Simulation summary

formula & space group & theory & minimum direct energy gap less the fundamental gap with the dielectric-dependent hybrid DD-r²SCANH [eV] \\
\hline
LiBiP$_2$O$_7$ & P1 & DD-r²SCANH with spin-orbit coupling & 0.13 \\
BaCuScSe$_3$ & Cmcm & DD-r²SCANH with spin-orbit coupling & 0.28 \\
β-RuP4 & P-1 & DD-r²SCANH with spin-orbit coupling & 0.20 \\
RbNbF$_6$ (rubidium hexafluoroniobate(V)) & R-3 & DD-r²SCANH with spin-orbit coupling & 0.03 \\
Be2(BO3)F & R-3c & DD-r²SCANH & 0.00 \\
RbPO3 & Cc & DD-r²SCANH with spin-orbit coupling & 0.02 \\
LiBaAs & P-6m2 & DD-r²SCANH with spin-orbit coupling & 0.00 \\
InPF$_6$ & R-3m & DD-r²SCANH with spin-orbit coupling & 0.15 \\
LiBF$_4$ (lithium borofluoride) & Cmcm & DD-r²SCANH & 0.01 \\
pyrite-type MgTe2 & Pa-3 & DD-r²SCANH with spin-orbit coupling & 0.00 \\
YBS$_3$ & Pna2$_1$ & DD-r²SCANH with spin-orbit coupling & 0.08 \\
CaTaO$_2$N (calcium tantalum oxynitride) & P2$_1$2$_1$2$_1$ & DD-r²SCANH with spin-orbit coupling & 0.00 \\
LuAsO$_3$ & R-3 & DD-r²SCANH with spin-orbit coupling & 0.53 \\
Cu$_3$In$_3$SiSe$_8$ & P-4 & DD-r²SCANH with spin-orbit coupling & 0.00 \\
RbBi$_2$BrF$_6$ & P-3m1 & DD-r²SCANH with spin-orbit coupling & 0.10 \\
Al$_3$B$_2$P$_5$O$_{20}$ & P1 & DD-r²SCANH & 0.03 \\
Cu2WSe4 & I-42m & DD-r²SCANH with spin-orbit coupling & 0.24 \\
Rb$_2$YBiS$_4$ & R-3m & DD-r²SCANH with spin-orbit coupling & 0.42 \\
TaBr$_4$ (tantalum(IV) bromide) & C2/m & DD-r²SCANH with spin-orbit coupling & 0.03 \\
Li$_2$TiO$_3$ (lithium metatitanate) & C2/m & DD-r²SCANH & 0.06 \\
KOCN (potassium isocyanate) & P4mm & DD-r²SCANH & 0.14 \\
CsAg$_3$S$_2$ & P-3m1 & DD-r²SCANH with spin-orbit coupling & 0.31 \\
RhTaO$_4$ & I4$_1$md & DD-r²SCANH with spin-orbit coupling & 0.03 \\
MgSnP$_2$ & I-42d & DD-r²SCANH with spin-orbit coupling & 0.00 \\